First-principles data

HSE06 + spin-orbit coupling run on Sr2Ag2ZrS5 (space group C2/m, no. 12), conduction electrons finished: (S²σ/τ)_max at T = 300 K = 6.5 ×10¹⁰ W/(m K² s), (S²σ/τ)_max at T = 600 K = 15 ×10¹⁰ W/(m K² s), (S²σ/τ)_max at T = 900 K = 23 ×10¹⁰ W/(m K² s)
r²SCAN run on BaZr3O4F6 (space group Fm-3m, no. 225), at 300 K finished: phonon frequency at which cumulative κ_lat reaches 50% of the total = 67 cm⁻¹, phonon frequency at which cumulative κ_lat reaches 90% of the total = 212 cm⁻¹
HSE06 run on HoAs (space group Fm-3m), electrons finished: (S²σ/τ)_max at T = 300 K = 1.9 ×10¹⁰ W/(m K² s), (S²σ/τ)_max at T = 600 K = 7.6 ×10¹⁰ W/(m K² s), (S²σ/τ)_max at T = 900 K = 16 ×10¹⁰ W/(m K² s)
r2SCAN+U run on BiNiIrO6 (space group P42nm), at 600 K finished: κph ∥ a = 5.0 W/m-K, lattice thermal conductivity along [010] = 5.0 W/m-K, lattice part of the thermal conductivity along c = 5.5 W/m-K
r2SCAN+rVV10 run on Ba3LaS4 (space group P2/c), at 300 K finished: 50% quantile of the κL-weighted phonon frequency distribution for a 100 nm grain size = 57 cm⁻¹, 90% quantile of the κL-weighted phonon frequency distribution for a 100 nm grain size = 83 cm⁻¹
r2SCAN+U run on Ba4CoNbO8 (space group Cmmm) finished: phonon contribution to the Helmholtz free energy (T = 50 K) = 49 meV atom⁻¹, phonon contribution to the Helmholtz free energy (T = 100 K) = 47 meV atom⁻¹, phonon contribution to the Helmholtz free energy (T = 200 K) = 33 meV atom⁻¹, phonon contribution to the Helmholtz free energy (T = 298 K) = 11 meV atom⁻¹, phonon contribution to the Helmholtz free energy (T = 600 K) = -97 meV atom⁻¹, phonon contribution to the Helmholtz free energy (T = 1000 K) = -298 meV atom⁻¹
r²SCAN run on BaSr2MoN4 (space group Pmn21) finished: largest longitudinal component of the piezoelectric stress tensor in any direction = 0.89 C/m², maximum longitudinal piezoelectric strain constant = 41.3 pC/N, largest shear component of the piezoelectric strain tensor = 57.9 pC/N, absolute value of the hydrostatic piezoelectric modulus dh = 8.2 pC/N, max. longitudinal piezo voltage constant g = 234 mV m/N, maximum piezoelectric coupling k² for the thickness mode = 7.7 %
r2SCAN+rVV10 run on Rb4HgBi2 (space group R-3m) (remark: without LO-TO splitting) finished: highest-frequency Γ mode without LO–TO splitting = 162 cm⁻¹